## hafnium osmium silicide HfOsSi [No. 189], r2SCAN structure
PBEsol + Boltzmann transport with a constant mean free path results
remark: not checked against measurements
three-axis average of the transverse orbital MR at a field-mean free path product of 100 T nm: 1.7 %
three-axis average of the transverse orbital MR at a field-mean free path product of 1000 T nm: 56 %
relative resistivity change from orbital motion in a longitudinal magnetic field, averaged over three axes at Bℓ = 100 T nm: 0.72 %
relative resistivity change from orbital motion in a longitudinal magnetic field, averaged over three axes at Bℓ = 1000 T nm: 13 %

## La2BiN [P4/nmm], r2SCAN structure
r2SCAN with spin–orbit coupling + Boltzmann transport with a constant mean free path results
remark: not checked against measurements; without dispersion, so weakly bound layers or chains may lie too far apart; its Fermi surface is small, so slight doping could change this greatly; it has a gap, or nearly one, in some functional, so may be no metal
three-axis average of the transverse orbital MR at a field-mean free path product of 100 T nm: 5.9 %
three-axis average of the transverse orbital MR at a field-mean free path product of 1000 T nm: 170 %
relative resistivity change from orbital motion in a longitudinal magnetic field, averaged over three axes at Bℓ = 100 T nm: 1.3 %
relative resistivity change from orbital motion in a longitudinal magnetic field, averaged over three axes at Bℓ = 1000 T nm: 17 %

## Rh$_{2}$Al$_{9}$ intermetallic [No. 14], r2SCAN structure, axes a < b < c
r2SCAN with spin–orbit coupling + Boltzmann transport with a constant mean free path results
remark: not checked against measurements
three-axis average of the transverse orbital MR at a field-mean free path product of 100 T nm: 4.1 %
three-axis average of the transverse orbital MR at a field-mean free path product of 1000 T nm: 81 %
relative resistivity change from orbital motion in a longitudinal magnetic field, averaged over three axes at Bℓ = 100 T nm: 2.3 %
relative resistivity change from orbital motion in a longitudinal magnetic field, averaged over three axes at Bℓ = 1000 T nm: 34 %

## famatinite Cu$_{3}$SbS$_{4}$, r2SCAN structure
r2SCAN with spin–orbit coupling + Boltzmann transport with a constant mean free path results
remark: not checked against measurements; it has a gap, or nearly one, in some functional, so may be no metal
three-axis average of the transverse orbital MR at a field-mean free path product of 100 T nm: 3.0 %
three-axis average of the transverse orbital MR at a field-mean free path product of 1000 T nm: 120 %
relative resistivity change from orbital motion in a longitudinal magnetic field, averaged over three axes at Bℓ = 100 T nm: 1.8 %
relative resistivity change from orbital motion in a longitudinal magnetic field, averaged over three axes at Bℓ = 1000 T nm: 22 %

## ZrPtGa intermetallic [No. 189], r2SCAN structure
r2SCAN + Boltzmann transport with a constant mean free path results
remark: not checked against measurements
three-axis average of the transverse orbital MR at a field-mean free path product of 100 T nm: 0.91 %
three-axis average of the transverse orbital MR at a field-mean free path product of 1000 T nm: 45 %
relative resistivity change from orbital motion in a longitudinal magnetic field, averaged over three axes at Bℓ = 100 T nm: 0.64 %
relative resistivity change from orbital motion in a longitudinal magnetic field, averaged over three axes at Bℓ = 1000 T nm: 25 %

## silver bismuth sulfide AgBi$_{6}$S$_{9}$ [No. 12], r2SCAN structure, axes b < a < c
PBEsol + Boltzmann transport with a constant mean free path results
remark: not checked against measurements; without dispersion, so weakly bound layers or chains may lie too far apart
three-axis average of the transverse orbital MR at a field-mean free path product of 100 T nm: 4.2 %
three-axis average of the transverse orbital MR at a field-mean free path product of 1000 T nm: 110 %
relative resistivity change from orbital motion in a longitudinal magnetic field, averaged over three axes at Bℓ = 100 T nm: 2.3 %
relative resistivity change from orbital motion in a longitudinal magnetic field, averaged over three axes at Bℓ = 1000 T nm: 25 %

## molybdenum arsenide Mo$_{2}$As$_{3}$ [No. 12], r2SCAN structure, axes b < c < a
HSE06 + Boltzmann transport with a constant mean free path results
remark: not checked against measurements
three-axis average of the transverse orbital MR at a field-mean free path product of 100 T nm: 2.4 %
three-axis average of the transverse orbital MR at a field-mean free path product of 1000 T nm: 76 %
relative resistivity change from orbital motion in a longitudinal magnetic field, averaged over three axes at Bℓ = 100 T nm: 0.95 %
relative resistivity change from orbital motion in a longitudinal magnetic field, averaged over three axes at Bℓ = 1000 T nm: 21 %

## cuprostibite (dicopper antimonide), r2SCAN structure
PBEsol + Boltzmann transport with a constant mean free path results
remark: not checked against measurements
three-axis average of the transverse orbital MR at a field-mean free path product of 100 T nm: 1.1 %
three-axis average of the transverse orbital MR at a field-mean free path product of 1000 T nm: 34 %
relative resistivity change from orbital motion in a longitudinal magnetic field, averaged over three axes at Bℓ = 100 T nm: 0.49 %
relative resistivity change from orbital motion in a longitudinal magnetic field, averaged over three axes at Bℓ = 1000 T nm: 13 %

## CaNiGa$_{2}$ intermetallic [No. 63], r2SCAN structure, axes a < c < b
LAK + Boltzmann transport with a constant mean free path results
remark: not checked against measurements
three-axis average of the transverse orbital MR at a field-mean free path product of 100 T nm: 1.9 %
three-axis average of the transverse orbital MR at a field-mean free path product of 1000 T nm: 41 %
relative resistivity change from orbital motion in a longitudinal magnetic field, averaged over three axes at Bℓ = 100 T nm: 0.47 %
relative resistivity change from orbital motion in a longitudinal magnetic field, averaged over three axes at Bℓ = 1000 T nm: 12 %

## Li2PdIn [F-43m], r2SCAN structure
LAK + Boltzmann transport with a constant mean free path results
remark: not checked against measurements
three-axis average of the transverse orbital MR at a field-mean free path product of 100 T nm: 0.45 %
three-axis average of the transverse orbital MR at a field-mean free path product of 1000 T nm: 18 %
relative resistivity change from orbital motion in a longitudinal magnetic field, averaged over three axes at Bℓ = 100 T nm: 0.17 %
relative resistivity change from orbital motion in a longitudinal magnetic field, averaged over three axes at Bℓ = 1000 T nm: 6.0 %

## tungsten nickel phosphide WNiP [No. 189], r2SCAN structure
r2SCAN with spin–orbit coupling + Boltzmann transport with a constant mean free path results
remark: not checked against measurements
three-axis average of the transverse orbital MR at a field-mean free path product of 100 T nm: 1.1 %
three-axis average of the transverse orbital MR at a field-mean free path product of 1000 T nm: 29 %
relative resistivity change from orbital motion in a longitudinal magnetic field, averaged over three axes at Bℓ = 100 T nm: 0.40 %
relative resistivity change from orbital motion in a longitudinal magnetic field, averaged over three axes at Bℓ = 1000 T nm: 8.1 %

## barium palladium boride BaPd$_{4}$B [No. 62], r2SCAN structure, axes b < a < c
PBEsol + Boltzmann transport with a constant mean free path results
remark: not checked against measurements
three-axis average of the transverse orbital MR at a field-mean free path product of 100 T nm: 4.3 %
three-axis average of the transverse orbital MR at a field-mean free path product of 1000 T nm: 100 %
relative resistivity change from orbital motion in a longitudinal magnetic field, averaged over three axes at Bℓ = 100 T nm: 2.4 %
relative resistivity change from orbital motion in a longitudinal magnetic field, averaged over three axes at Bℓ = 1000 T nm: 37 %